First-principles data

crystal  space group  system  theory  result
MoRuN2  R-3m  -  DFT-PBE  density 9.383 g/cc; ⟨dNN⟩ 2.151 Å; lattice parameter along the a axis 3.196 Å; lattice parameter c 13.51 Å; mean bond length between the Ru site and its 6 nearest neighbours 2.141 Å
matlockite-type BaFI  -  under uniaxial strain of -2.25% in the [110] direction  HSEsol  calculated smallest direct gap 5.048 eV